Computed values

Within r²SCAN+SOC, Sr2MgAl2In (Cm) (remark: doubtful: it includes the strain energy of another functional's geometry) is found to have an energy of mixing ΔE_mix (reference states: Sr₂MgIn₃ and Sr₂MgAl₃, both in space group Cm) of 9.486 meV per atom.

rhombohedral ordered In₀.₇₅Ga₀.₂₅Se (R3m) (+3% (0001) biaxial strain) was studied in rVV10, where its volume per atom equals 30 Å³ per atom.